Simulation summary

- 4H-SiC, P–H complex (P$_\text{Si}$–H$_\text{i}$), Si k-site, spin moment 0 μB at q = +2, 1 μB at q = +1, not the ground-state structure at q = +1 but a metastable one: HSE06 (remark: one charge is never the lowest (negative U); it has rearranged away from the named sites; the pair isn't bound at some charges) E(2+/+) - E$_{VBM}$ 2.25 eV, E$_{CBM}$ - E(2+/+) 0.89 eV
- H_i defect in amorphous In-Ga-Zn oxide, cation ratio In:Ga:Zn = 4:1:1, structure 6, 174 atoms per cell: DD-PBE0 + transition-state theory with r2SCAN prefactors (remark: a learned potential made the glass; the activation energy is too high, to judge by measurements) lg(D / cm² s⁻¹) at 100 °C for q = +1 -22.5, lg(D / cm² s⁻¹) at 200 °C for q = +1 -17.7, lg(D / cm² s⁻¹) at 300 °C for q = +1 -14.6, lg(D / cm² s⁻¹) at 400 °C for q = +1 -12.4
- isolated neutral Zn–Xe atom pair, pair energy minus the sum of the isolated-atom energies, lowest state found: scalar-relativistic PBE0 (remark: not checked against measurements) pair interaction energy at an interatomic distance of 3.5 Å 0.064 eV, pair interaction energy at an interatomic distance of 3.75 Å 0.023 eV
- cleavage of the Ge–O bond by HCl in water for the GeCl$_{3}$-OGeH$_{3}$ cluster model of GeO$_{2}$, with 3 extra water molecules treated explicitly, 1 mol L⁻¹ preassembled etchant, via an associative pathway: LC-ωPBE-D3(BJ)/SMD//B3LYP-D4 (remark: this method missed its lab check) effective activation Gibbs energy at 25 °C (maximum rise above the lowest preceding minimum, reactants included) 55.8 kJ mol⁻¹, per-bond log10 TST rate (rate in s⁻¹) for 1 M preassociated etchant at T = 25 °C 3.0
- Al [Fm-3m], under (111)[-1-12] shear, all other stress components relaxed: r2SCAN volumetric strain at a shear strain of 1.4% 0.0 %, volumetric strain at a shear strain of 3.5% 0.1 %, volumetric strain at a shear strain of 7% 0.4 %, volumetric strain at a shear strain of 10.5% 0.9 %, volumetric strain at a shear strain of 14% 1.7 %
- SiI$_{2}$CH$_{3}$(ads) → CH$_{3}$(ads) + SiI$_{2}$(ads) on Si-terminated t-WSi$_{2}$(112): rev-vdW-DF2 (remark: not checked against measurements; a pose with a barely broken bond is lower) reaction energy for separately adsorbed reactants and products -0.33 eV
- InGaZnO$_{4}$ [P2/m], N at an interstitial site (N$_\text{i}$), Ga and Zn ordered in rows, charge +2, spin 1/2, about Cs symmetry, nucleus: In with 6 O at 2.09 to 2.43 Å and 1 N at 2.20 Å, 2.2 Å from the atom with the most spin: HSE06 (remark: the isotropic part lacks core polarization) A(¹¹⁵In) principal value (smallest in magnitude) -54.6 MHz, principal ¹¹⁵In hyperfine coupling constant of intermediate magnitude -55.4 MHz, largest-magnitude principal value of the ¹¹⁵In hyperfine tensor -65.6 MHz
- wurtzite AlN with B on 16.7% of the cation sites, (0001) film at 0% biaxial strain, one quasi-random Al40B8N48 cell: r2SCAN (remark: not checked against measurements) a-axis length 3.022 Å, cell length c 4.849 Å
- CCHCHCCHC(ads) → CCHCHC(ads) + CHC(ads) on Ni(111): harmonic transition-state theory on optB88-vdW//rev-vdW-DF2 (remark: the same calculation in rev-vdW-DF2 missed its lab check on barriers; the barrier may be too low, as DFT didn't follow the whole path) base-10 logarithm of the forward reaction rate constant in s⁻¹ at 200 °C 1.1, base-10 logarithm of the forward reaction rate constant in s⁻¹ at 300 °C 3.2, base-10 logarithm of the forward reaction rate constant in s⁻¹ at 400 °C 4.7, log10(k$_{rev}$/s⁻¹) at 300 °C, per site at unit coverages 5.2
- the gas-phase protolysis CoCp(CO)2 + N2H4 → Co(NH2NH)(CO)2 + CpH: ωB97X-D3(BJ) Co-N bond length in the first product (bond formed by the reaction) 1.85 Å, MBO of the newly formed Co–N bond in product 1 1.31, Hirshfeld partial charge on the Co atom of the first product -0.01 e, d(H–C) of the new bond in the second product 1.11 Å, Mayer bond order of the new H-C bond in the second product 0.92
- Mo(110)-(2×1) with 0.5 ML of O in threefold hollow sites, C atom (in CH3In; bonded to 3 H and In) of reacted InMe3 (split into CH3In (on Mo) and 2 × CH3 (on Mo)), coverage = 0.89/nm2: r2SCAN ΔSCF on r2SCAN+rVV10 geometries (remark: not checked against measurements; other products may be lower) C 1s binding energy shift with respect to C bound to 3 H and one In in gaseous trimethylindium after addition of the adsorbate-free substrate's work function -0.20 eV, initial-state part of the C 1s shift (relative to C bonded to 3 H and In in gaseous InMe3, after adding the adsorbate-free surface's work function) 1.83 eV, final-state (screening) part of the C 1s shift (relative to C bonded to 3 H and In in gaseous InMe3, after adding the adsorbate-free surface's work function) -2.03 eV
- hydrogen-passivated (2×1) reconstruction of the germanium (001) surface, outside the reaction site, reaction Ge2H6(g) → GeH3* + GeH3* (dissociative adsorption) at the two atoms of one dimer (bare Ge and bare Ge), 2.56 nm² surface cell: RPBE//r2SCAN+rVV10 (remark: r2SCAN+rVV10 missed its lab check on barriers; other bonds change too; the product isn't quite the equation's) backward reaction barrier 0.75 eV
- Σ9 (5 5 11)/(1 1 13)[1-10] asymmetric tilt grain boundary in diamond-cubic Si: PBEsol (remark: not checked against measurements; a lower structure may exist) σ$_{GB}$ (grain boundary energy) 0.726 J m⁻²
- single K atom on Se-deficient freestanding monolayer GaSe, one Se atom removed from the top surface: rev-vdW-DF2 on r2SCAN+rVV10 geometries (remark: the same calculation in r2SCAN+rVV10 missed its lab check; may not be converged) relative energy of the permeation transition state (reference: isolated atom) 1.14 eV, transition-state energy for passing through the sheet, relative to an adatom on the pristine sheet 2.40 eV
- monoclinic ZrO$_{2}$, C at an interstitial site (C$_\text{i}$): r2SCAN with HSE06 band edges (remark: a further charge may be stable; a lower state may be missing) maximum stable charge state 4 e, lowest thermodynamically stable charge state 0.00 e
- RhAl(110)/O/RhAl(110) sandwich (CsCl-type RhAl, 3.2 O atoms per nm²), sequence from the lowest layer up, close-packed atomic rows parallel to each other: r2SCAN (remark: an idealized interface) average Bader charge per O atom in the interlayer -1.65 e, nearest-neighbor O-Al distance (shortest) 1.87 Å, nearest-neighbor O-Rh distance (shortest) 2.06 Å